Calculated properties

[r2SCAN+rVV10] a free-standing (101) film of 6 cation layers cut from tetragonal (P42/nmc) HfO2, indexed on a 3.6 × 3.6 × 5.2 Å cell, bare, doped with 2 Lu for Hf and 1 O vacancy per 45 Å² cell, dopants in the middle layers (remark: not checked against measurements; includes the doped film's leaving its phase): average bond-vector change from doping in the 1-from-surface cation layer, both-face mean = 0.43 angstrom, average bond-vector change from doping in the 2-from-surface cation layer, both-face mean = 0.43 angstrom, average bond-vector change from doping in the 3-from-surface cation layer, both-face mean = 0.50 angstrom